First-principles data

PET-OMat-S (machine-learned potential) run on Mg2MnGaN4 (Pmn21, No. 31) finished: formation energy = -0.5 eV per atom
MACE-MPA-0 (machine-learned potential) run on Rb6AsBi (P-6m2, No. 187) finished: formation energy = -0.3 eV per atom